{"compound": "water-induced splitting of the Si–N linkage of Si(NH2)3-N(SiH3)2 (a molecular model of silicon nitride) in aqueous media", "system": "3 additional explicit water molecules, pure water, associative mechanism", "method": "PBE0-D3(BJ)/SMD//B3LYP-D4", "remark": "this method missed its lab check; probably overstates the barrier, as another protonated group would leave first; ωB97M-V's Si-N barriers are far below those from measured etch rates", "Gibbs free energy barrier at 25 °C (largest rise from the reactants or any preceding minimum, including off-path minima) [kJ mol⁻¹]": 92.2, "log10 of the pseudo-first-order Eyring rate constant per bond in s⁻¹ at 25 °C in pure water": -3.4}